First-principles data

[HSE06+D3] Mg2Al2S5 (space group P-3m1, No. 164), temperature: 300: lattice thermal conductivity (LTC) along the highest-LTC direction, HSE06-BTE, 300 K = 16.73 W/(m·K), direction-averaged LTC in the isotopically pure limit at 300 K (phonon BTE at the HSE06 level) = 12.04 W/(m·K), Γ_4ph/Γ_total of heat-carrying modes (300 K, BTE, HSE06) = 6.0 %, κ-weighted median phonon MFP (HSE06, BTE, 300 K) = 31.5 nm, κ_ph(300 K) along a from HSE06 Boltzmann transport calculations = 16.73 W/(m·K), HSE06 phonon thermal conductivity in the b direction at 300 K from Boltzmann transport theory = 16.73 W/(m·K)
[DFT-HSE06] Zn3WN4 (space group P-43m, No. 215), temperature: 300: lattice thermal conductivity (LTC) along the highest-LTC direction, HSE06-BTE, 300 K = 39.81 W/(m·K), direction-averaged LTC in the isotopically pure limit at 300 K (phonon BTE at the HSE06 level) = 45.52 W/(m·K), Γ_4ph/Γ_total of heat-carrying modes (300 K, BTE, HSE06) = 7.3 %, κ-weighted median phonon MFP (HSE06, BTE, 300 K) = 136.2 nm, κ_ph(300 K) along a from HSE06 Boltzmann transport calculations = 39.81 W/(m·K), HSE06 phonon thermal conductivity in the b direction at 300 K from Boltzmann transport theory = 39.81 W/(m·K)
[DFT-HSE06] Ca2V2O7 (space group P-1, No. 2), temperature: 300: lattice thermal conductivity (LTC) along the highest-LTC direction, HSE06-BTE, 300 K = 1.31 W/(m·K), direction-averaged LTC in the isotopically pure limit at 300 K (phonon BTE at the HSE06 level) = 1.15 W/(m·K), Γ_4ph/Γ_total of heat-carrying modes (300 K, BTE, HSE06) = 23.5 %, κ-weighted median phonon MFP (HSE06, BTE, 300 K) = 5.3 nm, κ_ph(300 K) along a from HSE06 Boltzmann transport calculations = 1.06 W/(m·K), HSE06 phonon thermal conductivity in the b direction at 300 K from Boltzmann transport theory = 1.08 W/(m·K)
[DFT-HSE06] TiGe2O6 (space group P42/mnm, No. 136), temperature: 300, grain: 20: lattice thermal conductivity (LTC) along the highest-LTC direction, HSE06-BTE, 300 K = 21.30 W/(m·K), direction-averaged LTC in the isotopically pure limit at 300 K (phonon BTE at the HSE06 level) = 18.34 W/(m·K), Γ_4ph/Γ_total of heat-carrying modes (300 K, BTE, HSE06) = 4.3 %, κ-weighted median phonon MFP (HSE06, BTE, 300 K) = 48.7 nm, κ_ph(300 K) along a from HSE06 Boltzmann transport calculations = 16.20 W/(m·K), HSE06 phonon thermal conductivity in the b direction at 300 K from Boltzmann transport theory = 16.20 W/(m·K)